| Compound | Case | Theory | Remark | Result |
|---|---|---|---|---|
| crystalline vanadium nitride gate electrode on alumina | - | DFT-r2SCAN | a learned potential made the glass | work function of the parted electrode 3.451 eV; unrelaxed work of separation 1.320 J/m² |
| film of titanium aluminide (101) on Zr₃GeO₈(101) | - | r²SCAN+rVV10 | - | shortest distance across 1.89 Å; interface dipole 1.17 eV |
| film of LiPb(10-11) on silica(001) [P4₁2₁2] | - | r²SCAN+rVV10 | - | shortest distance across 1.78 Å; interface dipole -2.19 eV |
| film of magnesium oxide (100) on ErNiSb(100) | - | r²SCAN+rVV10 | - | work of separation 0.81 J/m²; shortest distance across 2.00 Å; interface dipole -1.38 eV |
| 6H-SiC(0001)/purple plague interface | - | r²SCAN with HSE06 band edges | this method failed its lab check | electron barrier 1.61 eV; hole barrier 1.30 eV |
| dirhodium phosphide (100) contact on Ba₂Bi₂O₅(100) | - | r²SCAN+rVV10 with HSE06 band edges | this method failed a lab check: a barrier's change between two metals on one substrate | electron barrier 0.76 eV; hole barrier 1.97 eV |
| film of CaPtO₃(001) on RbTmO₂(0001) | - | r²SCAN+rVV10 | - | shortest distance across 2.30 Å |
| germanium(110)/strontium interface | - | DFT-r2SCAN | - | interface energy -1.42 J/m² |
| gallium nitride (0001)/nickel arsenide interface | - | r²SCAN with HSE06 band edges | this method failed its lab check | electron barrier 0.93 eV; hole barrier 2.22 eV |
| substitutional B on the Ge site at the NiGe(212)/Ge(001) interface | 1.55 x 10^14 cm^-2 | DFT-r2SCAN | the contact is strongly strained; an idealized interface; this method failed its lab check | energy relative to the main interface site (in place of Ge, in the interior of NiGe) 0.60 eV |
| Cu₃Au(111) bonded to hafnium oxide (110) (polar orthorhombic hafnia structure) | - | r²SCAN+rVV10 | - | spacing 2.13 Å |
| film of molybdenum monocarbide (11-20) on monoclinic HZO(10-2) [ferroelectric hafnia (210)] | - | r²SCAN+rVV10 | this method failed a lab check: work of separation | work of separation 2.07 J/m² |